At the HSE06 (relaxed in HSE06) level, the Cl dopant at the O site of amorphous In-Zn-O with cation ratio In:Zn = 2:1 (O site, pre-substitution d(O–Zn) = 1.87 Å, d(O–In) = 2.04 Å, d(O–Zn) = 2.05 Å) (remark: a learned potential made the glass; not checked against measurements; one site in one model; includes a lasting rearrangement of the glass) shows a Fermi level, counted upwards from the conduction band minimum, at which the ion takes two electrons and parts into a neutral O vacancy and a distant ion (charge +1) of 1.07 eV. According to r2SCAN molecular dynamics, the recoil ejection of Br from the surface of clean Al(110) + 17.8 Br/nm² (outward normal impulse on an outermost bromine atom bound to 1 surface aluminum atom, recoil energy 5.424 eV, one trajectory in a 0.90 nm² simulation cell at 0 K) has a polar emission angle of BrAl on clearing the surface of 30 °, a lateral center-of-mass kinetic energy of BrAl upon detachment from the surface of 0.26 eV, a rovibrational kinetic energy of BrAl as it clears the surface of 0.57 eV, a kinetic energy in the slab upon escape of the BrAl species of 1.13 eV and a max atomic displacement (slab atoms, at the time of BrAl escape) of 1.14 angstrom. At the r2SCAN+rVV10//rev-vdW-DF2 level, adsorbed AlH3(N(CH3)3) on Mo(110) bearing 10.7 preadsorbed O per nm² (lateral cell area: 1.12 nm²) (remark: the same calculation in rev-vdW-DF2 missed its lab check on clean surfaces; the layer rearranges into a higher form than its reference, and a lower one may exist; an adsorbed state may be short-lived; it may split as it lands; the layer has a lower arrangement that the search missed) shows an E_ads (negative if bound) of -2.98 eV and a weakening of adsorption relative to the clean surface (positive if weaker) of 0.97 eV. At the hybrid DFT (HSE06) level, an In atom (bonded to 5 O at 2.06 to 2.23 Å; 3.0 Å from the defect's centre; 0.3 Å into the amorphous InGaZnO4 from the interface) at an O vacancy with added 2 H (charge +4; 0.2 Å into the amorphous SiO2 from the interface) in a stack of amorphous SiO2 on amorphous InGaZnO4 (model 2) (remark: one small model of the interface; atoms move off their sites; the passivant doesn't stay bonded at the defect) shows a net charge on In from ground-state IAO population analysis of 1.25 e. According to TASK, the H interstitial near the interfaces of a HfO2/SiO2/Si(001) gate stack (within amorphous SiO2, 0.5 Å from interface 4 (Si (001), lower face, against SiO2), bonding to 1 O for Q = +1 and to 1 Si for Q = -1) (remark: one site in one model; its rebonding leaves an atom further out short of a bond; its depth differs with its charge; the same calculation in HSE06 missed its lab check) has a Hubbard U of the defect level, U_eff, with q = 0 as the middle charge state of -1.24 eV. According to HISS, Al_Si–H_i in beta-Si3N4 (P63/m, hexagonal) (total magnetic moment 1 μB for q = -1 and 0 μB for q = -2) (remark: one charge is never the lowest (negative U); it has rearranged away from the named sites; the pair isn't bound at some charges; such values missed their lab check) has a Franck–Condon relaxation energy in charge state -1 after a vertical transition from charge state -2 of 2.37 eV and a Franck–Condon relaxation energy in charge state -2 after a vertical transition from charge state -1 of 1.74 eV. At the HSE06 ΔSCF on r2SCAN+rVV10 geometries level, an F atom (in HF, which has no bond to the surface; bonded to H; donating an H bond to F) of reacted F2 (split into F (on Si) and HF (with H from the slab, with no bond to the surface)) on hydrogen-terminated 4H-SiC(0001) with a single Si–H bond on every outermost Si atom (adsorption density 1.02 nm⁻²) (remark: other products may be lower) shows a F 1s binding energy (referenced to the vacuum level of the adsorbate-free surface, calibrated to one measured line) of 691.49 eV. According to PBEsol ΔSCF on r2SCAN+rVV10 geometries, a Cl atom (in Cl3W; bonded to W; accepting an H bond from O; one of 3 alike) of the adsorbed product of the step O-H* + O-WCl4* → (O)2WCl3* + HCl (earlier: WCl5 binds at O-H and loses Cl as HCl) on hydroxylated α-Al2O3(0001), with 15.3 bridging OH per nm² (coverage 0.73 per nm²) (remark: its lab check passed, but had no case like this; the product may have lower forms; less sure, as electrons probably drifted into a level that the hole pulls down) has a Cl 2p3/2 binding energy (referenced to the vacuum level of the adsorbate-free surface, calibrated to one measured line) of 202.38 eV. According to r2SCAN on HSE06 geometries, F on O's site next to La on Hf's site in HfZrO4 (Pc) (polar orthorhombic phase, Hf and Zr in alternate (001) planes, charge +1, spin 1/2, on the O site with 1 Hf and 2 Zr at a mean 2.11 Å, about C1 symmetry, nucleus: Hf with 7 O at 2.02 to 2.27 Å, 2.1 Å from the atom with the most spin) (remark: a lower, rearranged state exists) has a net unpaired spin inside the atomic Voronoi polyhedron of -0.011 electrons. At the r2SCAN+rVV10//rev-vdW-DF2 level, BH2 on Ru(10-15) in the presence of preadsorbed acac (1.8 ligands/nm²) (1.69 nm² cell, acac: acetylacetonate) (remark: the same calculation in rev-vdW-DF2 missed its lab check on clean surfaces; the clean surface's cell may differ in width) shows a weakening of adsorption relative to the clean surface (positive if weaker) of -0.41 eV. According to ωB97M-V//ωB97X-D3(BJ), the gas-phase protolysis Ru(CH2CHCH2)2(cod) + HI → Ru(CH2CHCH2)(cod)I + CH3CHCH2 (cod: 1,5-cyclooctadiene) has an Eckart tunnelling factor κ at 100 °C for the highest TS of 2.6, an Eckart tunnelling factor κ at 200 °C for the highest TS of 1.8, an Eckart tunnelling factor κ at 300 °C for the highest TS of 1.5 and an Eckart tunnelling factor κ at 400 °C for the highest TS of 1.3. According to r2SCAN ΔSCF on HSE06 geometries, an O atom (bonded to 1 H at 1.05 Å and 2 Si at 1.72 Å; bonded to the added H; 4.2 Å into the amorphous SiO2 from the interface) at interstitial H (charge +1; 4.8 Å into the amorphous SiO2 from the interface) in a stack of SiO2/Si(001) (biaxial strain: 1.5%, compressive) (remark: atoms' shifts narrowly missed their lab check; one small model of the interface) has an O 1s CLS vs. the same atom with the defect absent of 3.08 eV. According to ωB97X-D3(BJ), the transition state of the gas-phase reaction RuCp2 + Si(OCH3)(OSiH3)3 → Ru(CH3O)Cp + Si(OSiH3)3(cyclo[CHCHCHCHCH]) (singlet path, step 2 of 2; second reactant: a molecular model of a methoxy group; surface modeled: silica) (remark: another of the model's groups binds in the highest saddle, which may lie too low) has a Si–C separation for the bond created by the reaction of 2.15 angstrom and a Mayer bond index of the Si-C bond that the reaction creates of 0.52. According to DFT (r2SCAN), a Ga atom (bonded to 5 O at 1.83 to 2.06 Å) in amorphous In-Ga-O with In:Ga = 2:1 (defect-free quenched configuration #6) (remark: such values missed their lab check; a learned potential made the glass) has a ⁷¹Ga NMR quadrupolar coupling parameter C_Q of -15.8 MHz and an EFG asymmetry parameter η of 0.62. According to rev-vdW-DF2//r2SCAN+rVV10, the etch step I(g) → I (on its neighbour Ge), with the surface's Ge-Ge (the named bond) parted, which frees GeI3 (the first reaction of I• near the Ge-Ge back bond of (*Ge)GeI3) on H-terminated Ge(111) with one H per top-layer Ge atom (A = 1.25 nm² per surface cell) (remark: not checked against measurements; without the halogen atom's spin-orbit coupling) has an adsorption energy of the reactant in the initial state, negative when bound of -0.64 eV and a ΔE from the separated reactants to the product of -1.28 eV. According to HSE06-D3(BJ)//r2SCAN+rVV10, the reaction CH3* + H* → CH4(g) (recombinative desorption) at two bonded surface atoms (C-CH3 and C-H) on (110) surface of diamond covered with hydrogen except at the reaction site (lateral cell area of 1.07 nm²) (remark: not checked against measurements) has a reaction energy with products at infinite separation of 2.15 eV, an energy change of reaction up to the adsorbed products of 1.99 eV and an E_des (product) of 0.16 eV. According to ωB97X-D3(BJ), the gas-phase ligand exchange Pt(CH2CHCH2)2 + Si2H6 → PtH(CH2CHCH2) + CH2CHCH2SiH2SiH3 has a ΔSTS (298 K, 1 bar, singlet, step 1 of 2, vs. separated reactants) of -162.3 J/(mol K) and a zero-point part of the activation enthalpy with respect to the separated reactants in step 1 of the 2-step singlet mechanism of 5.0 kJ/mol. At the RPBE level, diffusion of the pair of substitutional Ta and a vacancy on Si sites along the (114)[1-10] symmetric tilt grain boundary in C11b MoSi2 (remark: not checked against measurements; may depend on the cell's width; may be too low, as the bulk's cell is small) shows a migration barrier in the easiest direction minus the bulk's, plus the segregation energy of -2.14 eV. According to RPBE + harmonic transition-state theory on rescaled r2SCAN geometries and vibrations, Cl hopping between interstitial positions in ZrB2 (P6/mmm, hexagonal) (along [001], the fastest diffusion direction, p(HCl) = p(H2) = 1 bar, assuming a dilute solution and no compound formation) (remark: not checked against measurements) has a log10 P (permeability in atoms/m/s, T = 100 °C) of -159.3, a log10 P (permeability in atoms/m/s, T = 400 °C) of -80.6 and a log10 P (permeability in atoms/m/s, T = 800 °C) of -44.1. At the r2SCAN-D4/SMD//B3LYP-D4 with 12 explicit outer waters level, the aqueous half-reaction [MoO3Cl2(H2O)]²⁻ + H⁺ + e⁻ ⇌ [MoOCl2(OH)3]²⁻ (remark: the method's mean absolute error on like measurements is 0.30 V) shows a standard reduction potential vs. SHE of -0.24 V. At the DFT-PBEsol level, a random distribution of silicon vacancies in ScSi (Cmcm, orthorhombic) (6.2 per 100 lattice sites, i.e. 12% of the Si sublattice, ferromagnetic initialization) (remark: from only two cells; relaxed without spin) shows an approximate relative contribution of scandium to the PDOS at EF of 91 % and an approximate relative contribution of silicon to the PDOS at EF of 9 %. At the transition-state theory with Eckart tunneling on PBE0-D3(BJ)//ωB97X-D3(BJ) level, the gas-phase protolysis RuF5 + HI → RuF4I + HF (remark: the same calculation in ωB97M-V missed its lab check on rates; in ωB97M-V at 300 °C it's limited by collisions, so only an upper bound; overstated, as the saddle lies below the reactants) shows a log₁₀ of the second-order rate constant (cm³ molecule⁻¹ s⁻¹) in the infinite-pressure limit at 100 °C of -9.6, a log₁₀ of the second-order rate constant (cm³ molecule⁻¹ s⁻¹) in the infinite-pressure limit at 200 °C of -9.6, a log₁₀ of the second-order rate constant (cm³ molecule⁻¹ s⁻¹) in the infinite-pressure limit at 300 °C of -9.5 and a log₁₀ of the second-order rate constant (cm³ molecule⁻¹ s⁻¹) in the infinite-pressure limit at 400 °C of -9.6. At the DFT-PBEsol level, a lone Pt ad-atom directly on InAs(110), with no layer in between (remark: the same calculation in r2SCAN+rVV10 missed its lab check on barriers; the adatom is metastable, as it's lower once it enters or rearranges the surface; it may sink or react before it hops) shows a hopping diffusion barrier along the second easiest direction of 1.363 eV. At the rev-vdW-DF2 level, SiH2CH3* on Co/Si-terminated CoSi(100) precovered with 8.5 Cl*/nm² (lateral cell area: 1.17 nm²) (remark: the surface itself rearranges; the layer rearranges into a higher form than its reference, and a lower one may exist) shows a total net Bader charge summed over the adsorbate atoms of 0.23 e, an adsorption-induced work function change of -0.23 eV and a highest-frequency harmonic mode of the adsorbate of 3088 cm^-1.